Computed values

Crystal, Space group, System, Functional, Remark, Result
amorphous SiO2 capped with amorphous HfO2, -, O atom (bonded to 3 Hf at 2.08 to 2.13 Å; 2.1 Å from the defect's centre; 5.2 Å into the amorphous HfO2 from the interface) at an O vacancy (charge +2; 5.5 Å into the amorphous HfO2 from the interface) in a stack, HSE06 ΔSCF, atoms' shifts narrowly missed their lab check; one small model of the interface, oxygen 1s binding energy minus its average over the interior of the amorphous HfO2 lacking the defect 0.43 eV
"metal-insulator-metal stack (amorphous SiO2, Mo(110) electrodes, O excess of 1.8 atoms/nm²)", -, O atom (bonded to 1 Si at 1.60 Å and 1 Mo at 1.95 Å with an angle of 151°; 2.0 Å into the amorphous SiO2 from the electrode's outer plane) in a stack, LAK ΔSCF on r2SCAN geometries, "atoms' shifts narrowly missed their lab check; one small model of the interface; the stack has a lower, rebuilt form; the shift's zero is unsure by a few tenths of an eV", "O 1s BE shift (reference: mean peak position in amorphous SiO2, 3–5.5 Å from the metal) -2.01 eV"
bare Mo(110), -, "O atom (bonded to C, and to 2 Mo of the surface) of intact adsorbed hexafluoroacetylacetone (enol), coverage 0.89 per nm²", PBEsol ΔSCF on r2SCAN+rVV10 geometries, not checked against measurements, "core-level O 1s binding-energy shift (relative to O bonded to C in gaseous Hhfac, after adding the adsorbate-free surface's work function) -2.61 eV"
a-In–Ga–Zn–O with cation ratio In:Ga:Zn = 3:2:1, -, "random atom, defect-free", HSE06 ΔSCF on r2SCAN geometries, not checked against measurements; a learned potential made the glass, "site-averaged oxygen 1s core-electron binding energy shift (ΔCEBE) for the 4 sites bonded to 2 indium and 1 gallium atoms, relative to the oxygen mean in the defect-free film -0.03 eV; site-averaged oxygen 1s core-electron binding energy shift (ΔCEBE) for the 3 sites bonded to 3 indium and 1 gallium atoms, relative to the oxygen mean in the defect-free film 0.08 eV; mean Zn 2p core-level binding-energy shift over 4 sites (relative to the Zn mean in the defect-free film) -0.02 eV; lowest of 4 site-resolved zinc 2p binding-energy shifts, with the zinc mean in the defect-free film taken as zero -0.29 eV; Zn 2p core-level binding energy shift relative to the Zn average in the defect-free film (maximum over 4 sites) 0.25 eV; Zn 2p binding energy shift scatter (1σ, 4 sites) 0.23 eV"
hydroxylated MgO(111) (13.1 bridging OH/nm²), -, "O atom (in C2F3O2; bonded to C; accepting 2 H bonds from O) of the adsorbed product of the step OH* + CF3COOH → O2CCF3* + H2O, coverage 1.09 per nm²", r2SCAN ΔSCF on r2SCAN+rVV10 geometries, "not checked against measurements; the product may have lower forms; less sure, as electrons probably drifted into a level that the hole pulls down", O 1s binding energy minus that of O bonded to C in gaseous CF3COOH -4.07 eV; screening contribution to the O 1s binding energy shift with respect to O bound to C in gaseous CF3COOH -1.51 eV
a-InGaZnO4 at a low density of 4.75 g/cm³, -, "O atom (neighbours Zn at 1.87 Å (which has 4 O), Zn at 1.99 Å (4 O), Zn at 2.06 Å (5 O), In at 2.24 Å (5 O)), defect-free, quenched sample 3", LAK ΔSCF on r2SCAN geometries, not checked against measurements; a learned potential made the glass, ΔE_B(O 1s) with respect to the pristine-film O average -0.35 eV
amorphous In-Ga oxide (In:Ga = 1:5), -, "O atom (neighbours Ga at 1.85 Å (which has 4 O), Ga at 1.94 Å (6 O), Ga at 1.96 Å (5 O); 3.19 Å from the defect) at an O vacancy holding one H (charge +1; as H on metal; the missing O was bonded to 1 In and 3 Ga; nearest metals Ga at 2.0 Å, In at 2.3 Å, Ga at 2.4 Å, Ga at 2.9 Å and In at 3.6 Å)", HSE06 ΔSCF on r2SCAN geometries, "not checked against measurements; a learned potential made the glass; without the cell's charged background, about 0.2 eV higher per unit of positive charge", ΔE_B(O 1s) with respect to the pristine-film O average 0.25 eV
SiO2 on relaxed Si0.5Ge0.5(001), -, O atom (bonded to 2 Si at 1.62 to 1.63 Å with an angle of 148°; 4.8 Å into the amorphous SiO2 from the interface) in a stack, r2SCAN ΔSCF on HSE06 geometries, atoms' shifts narrowly missed their lab check; one small model of the interface; the alloy is an ordered stand-in, O 1s BE shift (reference: mean peak position inside the amorphous SiO2 film) 0.05 eV
In-Ga-O in the amorphous phase (In:Ga at. ratio 2:1), -, O atom (of those within 4 Å) whose 1s level changes most at interstitial H (charge -1), HSE06 ΔSCF on r2SCAN geometries, "not checked against measurements; a learned potential made the glass; without the cell's charged background, about 0.2 eV higher per unit of positive charge; some sites include a lasting rearrangement of the glass; most sites probably have a lower form", "mean O 1s core-level binding-energy shift over 8 sites (relative to the O mean in the defect-free film) -0.43 eV; lowest of 8 site-resolved oxygen 1s binding-energy shifts, with the oxygen mean in the defect-free film taken as zero -0.91 eV; O 1s core-level binding energy shift relative to the O average in the defect-free film (maximum over 8 sites) 0.07 eV"
amorphous In-Ga-Zn oxide (In:Ga:Zn = 1:1:4), -, "O atom (neighbours Ga at 1.87 Å (which has 3 O), Zn at 1.98 Å (4 O), In at 2.28 Å (5 O), In at 2.57 Å (6 O); 2.77 Å from the defect) at an O vacancy holding two H (charge 0; as two H on metals; the missing O was bonded to 2 Ga and 1 Zn; nearest metals Zn at 1.9 Å, Ga at 1.9 Å, Ga at 2.1 Å, Ga at 3.0 Å and Ga at 3.1 Å)", LAK ΔSCF on r2SCAN geometries, not checked against measurements; a learned potential made the glass; includes a lasting rearrangement of the glass, ΔE_B(O 1s) with respect to the pristine-film O average -0.12 eV
amorphous Ga-Zn oxide (Ga:Zn = 2:1), -, "O atom (neighbours Ga at 1.80 Å (which has 4 O), Zn at 1.89 Å (4 O), Zn at 1.93 Å (4 O); 3.23 Å from the defect) at interstitial H (charge -1; as H on metal; nearest metals Ga at 1.6 Å, Ga at 2.1 Å, Ga at 2.9 Å, Zn at 3.1 Å and Zn at 3.2 Å)", HSE06 ΔSCF on r2SCAN geometries, "not checked against measurements; a learned potential made the glass; usually not the lowest form at this charge; includes a lasting rearrangement of the glass; without the cell's charged background, about 0.2 eV higher per unit of positive charge", ΔE_B(O 1s) with respect to the pristine-film O average -0.89 eV
a-In–Ga–Zn–O with cation ratio In:Ga:Zn = 2:1:3, -, "O atom (neighbours Ga at 1.85 Å (which has 4 O), Ga at 1.86 Å (5 O), Zn at 1.91 Å (4 O)), defect-free, quenched sample 1", r2SCAN ΔSCF, not checked against measurements; a learned potential made the glass, ΔE_B(O 1s) with respect to the pristine-film O average 0.53 eV
As-terminated GaAs(001) capped with Al2O3, -, O atom (bonded to 3 Al at 1.79 to 1.92 Å; 3.9 Å into the amorphous Al2O3 from the interface) in a stack, r2SCAN ΔSCF on HSE06 geometries, atoms' shifts narrowly missed their lab check; one small model of the interface, O 1s BE shift (reference: mean peak position inside the amorphous Al2O3 film) -0.58 eV
SiO2 on polar-face GaN, -, O atom (bonded to 3 Si at 1.76 to 1.84 Å; 2.8 Å from the defect's centre; 2.9 Å into the amorphous SiO2 from the interface at the Ga face (0001) of GaN) at an O vacancy (charge +2; 4.4 Å into the amorphous SiO2 from the interface at the Ga face (0001) of GaN) in a stack, HSE06 ΔSCF, atoms' shifts narrowly missed their lab check; one small model of the interface; includes a wider rearrangement of the stack; atoms move off their sites; the defect has rebonded away from its first site, oxygen 1s binding energy minus its average over the interior of the amorphous SiO2 lacking the defect 1.91 eV
Ga-Zn-O in the amorphous phase (Ga:Zn at. ratio 1:5), -, "O atom (neighbours Ga at 1.89 Å (which has 4 O), Zn at 1.89 Å (3 O), Zn at 2.01 Å (4 O), Zn at 2.06 Å (4 O)), defect-free, quenched sample 2", HSE06 ΔSCF on r2SCAN geometries, not checked against measurements; a learned potential made the glass, ΔE_B(O 1s) with respect to the pristine-film O average 0.71 eV
Al2O3 on In-terminated InAs(001), -, O atom (bonded to 2 Al at 1.73 to 1.77 Å and 1 In at 2.35 Å; 1.3 Å into the amorphous Al2O3 from the interface) in a stack, r2SCAN ΔSCF on HSE06 geometries, atoms' shifts narrowly missed their lab check; one small model of the interface, O 1s BE shift (reference: mean peak position inside the amorphous Al2O3 film) -0.28 eV
amorphous InGaZn4O7 capped with amorphous Al2O3, -, O atom (bonded to 3 Al at 1.76 to 1.84 Å; 2.2 Å from the defect's centre; 3.6 Å into the amorphous Al2O3 from the interface) at an O vacancy (charge 0; 5.1 Å into the amorphous Al2O3 from the interface) in a stack, PBEsol ΔSCF on HSE06 geometries, atoms' shifts narrowly missed their lab check; one small model of the interface; includes this model's interface dipole, oxygen 1s binding energy minus its average over the interior of the amorphous InGaZn4O7 lacking the defect 0.72 eV; initial-state contribution to the O 1s core-level shift relative to the mean line position inside defect-free amorphous InGaZn4O7 -0.32 eV; core-hole screening part of the oxygen 1s XPS peak shift from the mean position inside the defect-free amorphous InGaZn4O7 layer 1.04 eV
amorphous HfO2 on amorphous Al2O3, -, O atom (bonded to 1 Al at 1.70 Å and 1 Hf at 1.90 Å with an angle of 147°; 1.5 Å from the defect's centre; 0.4 Å into the amorphous Al2O3 from the interface) at an O vacancy (charge +2; 0.5 Å into the amorphous Al2O3 from the interface) in a stack, r2SCAN ΔSCF on HSE06 geometries, atoms' shifts narrowly missed their lab check; one small model of the interface; includes a wider rearrangement of the stack; the band offset between the layers probably has the wrong sign, oxygen 1s binding energy minus its average over the interior of the amorphous HfO2 lacking the defect 0.52 eV
amorphous InGaZnO4 capped with amorphous Al2O3, -, "O atom (bonded to 1 H at 0.99 Å, 1 Ga at 1.88 Å and 1 In at 2.23 Å; bonded to the added H; 3.8 Å into the amorphous InGaZnO4 from the interface) at interstitial H (charge +1; 4.7 Å into the amorphous InGaZnO4 from the interface) in a stack", r2SCAN ΔSCF on HSE06 geometries, atoms' shifts narrowly missed their lab check; one small model of the interface; includes a wider rearrangement of the stack; not converged with the cell's size, "ΔBE (O 1s, same atom, with defect minus without) 1.68 eV"
a-In–Ga–Zn–O with cation ratio In:Ga:Zn = 3:1:1, -, "O atom (of a hydroxyl; neighbours In at 2.14 Å (which has 6 O), In at 2.17 Å (6 O); H at 0.968 Å; 0.97 Å from the defect) at interstitial H (charge -1; as a hydroxyl; nearest metals In at 2.7 Å, In at 2.8 Å, In at 2.9 Å, Ga at 2.9 Å and Zn at 3.1 Å)", r2SCAN ΔSCF, "a learned potential made the glass; it may ionize in a larger cell; metals trap two of the electrons, and in HSE06 such forms are almost never as stable as charge +1; includes a lasting rearrangement of the glass; without the cell's charged background, about 0.2 eV higher per unit of positive charge", ΔE_B(O 1s) with respect to the pristine-film O average 1.25 eV
In-Ga-O in the amorphous phase (In:Ga at. ratio 3:1), -, "O atom (neighbours Ga at 1.91 Å (which has 5 O), Ga at 1.92 Å (5 O), In at 2.13 Å (5 O); H at 2.28 Å; 2.28 Å from the defect) at interstitial H (charge -1; as H on metal; nearest metals In at 1.7 Å, Ga at 2.3 Å, In at 3.0 Å, Ga at 3.2 Å and Ga at 3.2 Å)", r2SCAN ΔSCF, "not checked against measurements; a learned potential made the glass; the structure isn't a minimum in HSE06; usually not the lowest form at this charge; includes a lasting rearrangement of the glass; without the cell's charged background, about 0.2 eV higher per unit of positive charge", ΔE_B(O 1s) with respect to the pristine-film O average 0.34 eV
"silanol-terminated SiO2 (α-cristobalite, (101) face) with 4.9 single ≡Si–OH sites per nm²", -, "O atom (in C4H11O2Si; bonded to C and Si; accepting an H bond from O) of the adsorbed product of the step O-Si(nPr)(OMe)2* + H2O → O-Si(nPr)(OH)(OMe)* + MeOH (earlier: Si(nPr)(OMe)3 binds at O-H and loses OMe as MeOH), coverage 0.61 per nm²", r2SCAN ΔSCF on r2SCAN+rVV10 geometries, not checked against measurements; the product may have lower forms, core-level O 1s binding-energy shift (relative to O bonded to C and Si in gaseous Si(nPr)(OMe)3) 0.26 eV; initial-state part of the O 1s shift (relative to O bonded to C and Si in gaseous Si(nPr)(OMe)3) 1.00 eV; final-state (screening) part of the O 1s shift (relative to O bonded to C and Si in gaseous Si(nPr)(OMe)3) -0.74 eV
amorphous In-Ga-Zn oxide (In:Ga:Zn = 2:2:1), -, "O atom (of a hydroxyl; neighbours Zn at 1.99 Å (which has 4 O), In at 2.26 Å (6 O), In at 2.47 Å (4 O); H at 0.969 Å; 0.97 Å from the defect) at interstitial H (charge -1; as a hydroxyl; nearest metals Zn at 2.2 Å, In at 2.5 Å, In at 2.6 Å, Ga at 2.7 Å and Zn at 2.7 Å)", LAK ΔSCF on r2SCAN geometries, "a learned potential made the glass; metals trap two of the electrons, and in HSE06 such forms are almost never as stable as charge +1; includes a lasting rearrangement of the glass; without the cell's charged background, about 0.2 eV higher per unit of positive charge", ΔE_B(O 1s) with respect to the pristine-film O average 1.83 eV
"Si(100)-(2×1), with one Cl on each dimer atom", -, "O atom (in O4Ru; bonded to Ru, and to 2 Si of the surface; O-Ru 2.26 Å, O-surface Si 1.65 to 1.72 Å; one of 2 alike) of reacted RuO4 (split into Ru (on Si) and 4 × O (on Si)), coverage 0.85 per nm²", HSE06 ΔSCF on r2SCAN+rVV10 geometries, "not checked against measurements; other products may be lower; less sure, as electrons probably drifted into a level that the hole pulls down", O 1s binding energy minus that of O bonded to Ru in gaseous RuO4 -2.04 eV
α-quartz germanium dioxide, P3121, "H_i, charge +1, atom: O with 1 H at 1.00 Å and 2 Ge at 1.88 to 1.90 Å, 1.0 Å from the defect", r2SCAN ΔSCF, such values missed their lab check, O 1s BE shift vs. pristine crystal 3.11 eV; initial-state contribution to the O 1s core-level shift relative to the perfect crystal 2.78 eV; final-state term of the O 1s CLS (referenced to the defect-free bulk) 0.33 eV
B4 zinc oxide, -, "Al_Zn–Na_Zn complex, charge 0, atom: O with 1 Al at 1.75 Å, 2 Zn at 1.98 to 1.99 Å and 1 Na at 2.23 Å, 1.7 Å from the defect", PBEsol ΔSCF on r2SCAN geometries, such values missed their lab check, O 1s BE shift vs. pristine crystal 0.05 eV
SiO2/Si3N4 stack, -, O atom (bonded to 2 Si at 1.65 to 1.67 Å with an angle of 140°; 2.4 Å from the defect's centre; 2.7 Å into the amorphous SiO2 from the interface) at an O vacancy (charge 0; 4.0 Å into the amorphous SiO2 from the interface) in a stack, PBEsol ΔSCF on HSE06 geometries, atoms' shifts narrowly missed their lab check; one small model of the interface, oxygen 1s binding energy minus its average over the interior of the amorphous SiO2 lacking the defect -0.25 eV; initial-state contribution to the O 1s core-level shift relative to the mean line position inside defect-free amorphous SiO2 0.28 eV; core-hole screening part of the oxygen 1s XPS peak shift from the mean position inside the defect-free amorphous SiO2 layer -0.53 eV
a-In–Ga–Zn–O with cation ratio In:Ga:Zn = 3:1:2, -, O atom (of those within 4 Å) whose 1s level changes most at an O vacancy holding two H (charge 0), r2SCAN ΔSCF, not checked against measurements; a learned potential made the glass; some sites include a lasting rearrangement of the glass, "mean O 1s core-level binding-energy shift over 5 sites (relative to the O mean in the defect-free film) -0.30 eV; lowest of 5 site-resolved oxygen 1s binding-energy shifts, with the oxygen mean in the defect-free film taken as zero -0.64 eV; O 1s core-level binding energy shift relative to the O average in the defect-free film (maximum over 5 sites) 0.18 eV; O 1s binding energy shift scatter (1σ, 5 sites) 0.32 eV"
HfO2-covered Si(001), -, O atom (bonded to 2 Si at 1.59 to 1.67 Å with an angle of 144°; 1.6 Å from the defect's centre; 0.2 Å into the Si from the interface) at a Si dangling bond (backed by two Si and one O) (charge +1; 1.1 Å into the Si from the interface) in a stack, r2SCAN ΔSCF on HSE06 geometries, atoms' shifts narrowly missed their lab check; one small model of the interface, "ΔBE (O 1s, same atom, with defect minus without) 0.55 eV"
Al2O3/cation-terminated In0.5Ga0.5As(001), -, O atom (bonded to 3 Al at 1.73 to 1.82 Å; 4.6 Å from the defect's centre; 4.2 Å into the amorphous Al2O3 from the interface) at an O vacancy (charge 0; 3.3 Å into the amorphous Al2O3 from the interface) in a stack, PBEsol ΔSCF on HSE06 geometries, atoms' shifts narrowly missed their lab check; one small model of the interface; the alloy is an ordered stand-in, "ΔBE (O 1s, same atom, with defect minus without) -0.07 eV; initial-state component of the O 1s CLS vs. the same atom in the defect-free cell -0.10 eV; final-state relaxation contribution to the O 1s BE shift vs. the same atom with no defect 0.03 eV"
monoclinic hafnium oxide, P21/c, "H_i, charge -1, atom: O with 4 Hf at 2.09 to 2.30 Å, 2.2 Å from the defect", HSE06 ΔSCF on r2SCAN geometries, such values missed their lab check, O 1s BE shift referenced to the same crystallographic site in the pristine host -0.58 eV; O 1s XPS chemical shift vs. the mean of all oxygen sites in the defect-free crystal -0.32 eV
a-In–Ga–Zn–O with cation ratio In:Ga:Zn = 1:3:6, -, "O atom (neighbours Zn at 1.91 Å (which has 3 O), Ga at 1.93 Å (4 O), Zn at 1.99 Å (4 O), Zn at 2.17 Å (4 O); 2.67 Å from the defect) at an O vacancy (charge 0; the missing O was bonded to 1 Ga and 3 Zn; nearest metals Zn at 1.5 Å, Ga at 1.5 Å, Zn at 2.0 Å, Zn at 2.3 Å and Zn at 3.4 Å)", r2SCAN ΔSCF, not checked against measurements; a learned potential made the glass, ΔE_B(O 1s) with respect to the pristine-film O average 0.12 eV